We ran HSE06 on r2SCAN+rVV10 geometries on antipolar orthorhombic (Pbca) HfO2 doped with 6.25 cat.% Si (lattice-matched to the polar phase's (111) plane under +3% biaxial strain, own minimum-energy orientation, cation disorder from a single Hf30Si2O64 SQS) (remark: not checked against measurements) and found that its excess energy over the monoclinic thin film is 81.6 meV per formula unit.

We ran DFT-PBEsol on the tetragonal polymorph of ZrO2 (P42/nmc) with silicon replacing 6.25% of the host cations (lattice-matched to the polar phase's (111) plane under +3% biaxial strain, own minimum-energy orientation, cation disorder from a single Zr30Si2O64 SQS) (remark: the same calculation in r2SCAN+rVV10 missed its lab check; the tetragonal cell is distorted, and is tetragonal only on average) and found that its excess energy over the monoclinic thin film is -21.1 meV per formula unit.

We ran DFT (LDA) on antipolar orthorhombic (Pbca) Hf0.5Zr0.5O2 doped with 6.25 cat.% Si (lattice-matched to the polar phase's (001) plane under -1% biaxial strain, own minimum-energy orientation, cation disorder from a single Hf15Zr15Si2O64 SQS) (remark: not checked against measurements; the monoclinic phase is strongly distorted) and found that its excess energy over the monoclinic thin film is 25.1 meV per formula unit.